{"formula": "Te diffusion along the Σ11 (113)[1-10] symmetric tilt grain boundary in fcc Rh", "xc": "RPBE", "remark": "the same calculation in r2SCAN missed its lab check", "ΔE_sub of Te relative to the most stable Te state there [eV]": 0.00, "energy of the Te–vacancy complex on Rh sites above the most stable Te configuration there [eV]": 0.86}
{"formula": "reaction Ni(tmeda)Cl2* → NiCl2* + tmeda* on Al/Ni-terminated NiAl(110) precovered with 7.3 CH3 per nm²", "case": "1.64 nm² cell, tmeda: tetramethylethylenediamine", "xc": "r2SCAN+rVV10//rev-vdW-DF2", "remark": "the same calculation in rev-vdW-DF2 missed its lab check on clean surfaces' barriers; DFT didn't follow the whole path; may be bound too weakly, as this method favours another spin", "activation barrier relative to the adsorbed reactant [eV]": 0.63}
{"formula": "NH3 adsorbate on the Ir(211) slab with a pre-existing adlayer of 1.6 Cp rings/nm²", "case": "1.82 nm² cell", "xc": "rev-vdW-DF2", "remark": "this method missed its lab check on clean surfaces; the clean surface's cell may differ in width", "change in E_ads with respect to the pristine surface (positive = less strongly bound) [eV]": 0.27}
{"formula": "Y:Hf0.25Zr0.75O2 in the antipolar Pbca phase, 12.5 cation% Y, with compensating V_O on 3.12% of O sites", "case": "stress-free, one quasi-random Zr21Hf7Y4O62 cell", "xc": "r2SCAN+rVV10", "remark": "not checked against measurements; a more distorted form of the stress-free polar phase is lower", "energy relative to the polar orthorhombic Pca2_1 phase [meV per formula unit]": -20.9}
{"formula": "reaction TiCl4(g) + 3 SiH3CH3(g) → TiSi(s) + 2 SiCl2(g) + 3 H2(g) + 3 CH4(g), per TiCl4 consumed", "xc": "rev-vdW-DF2", "remark": "this method missed its lab check, putting depositions too far uphill", "electronic energy change of the reaction, ΔE [eV]": 1.91, "free energy change of the reaction at 200 °C, 1 bar of each gas [eV]": -0.34, "free energy change of the reaction at 300 °C, 1 bar of each gas [eV]": -0.80, "free energy change of the reaction at 400 °C, 1 bar of each gas [eV]": -1.26}
{"formula": "clean monoclinic HfO2(001) surface", "case": "etch step Br2(g) → Br (on 1 Hf and 1 O) + Br (on 2 Hf), with the surface's Hf-O formed, and Hf-O parted (Br2 breaking its Br-Br bond), 1.06 nm² cell", "xc": "rev-vdW-DF2//r2SCAN+rVV10", "remark": "not checked against measurements; a higher saddle may lie on the way; the saddle covers only a later part of the step; the surface is metastable, as it has a lower form", "E(TS) − E(adsorbed state) [eV]": 0.59, "TS energy relative to separated reactants [eV]": -0.75}
{"formula": "reaction MoCp2Cl2* → Mo(cyclo[CCHCHCHCH])CpCl2* + H* on Mo(110) precovered with 14.3 Zn per nm²", "case": "1.75 nm² cell", "xc": "RPBE//rev-vdW-DF2", "remark": "the barrier may be too high, as the path starts above the reactants' lowest state; it binds differently on the clean surface", "transition-state energy relative to that on the clean surface, both referenced to the gas phase [eV]": 1.99}
{"formula": "rutile germanium(IV) oxide", "sg": "P42/mnm, #136", "case": "F_O–As_Ge pair, charge +1, spin 1/2, about Cs symmetry, nucleus: O with 3 Ge at 1.87 to 1.91 Å, 4.33 Å from the atom with the most spin, mean of 2 alike", "xc": "DFT-HSE06", "remark": "this charge is never the stable one", "principal component of A(¹⁷O) with the smallest absolute value [MHz]": -12.4, "¹⁷O principal hyperfine coupling constant (middle by magnitude) [MHz]": -12.4, "¹⁷O principal hyperfine coupling constant (largest in magnitude) [MHz]": -17.7, "core-polarization contribution to the ¹⁷O isotropic hyperfine coupling constant [MHz]": 1.09}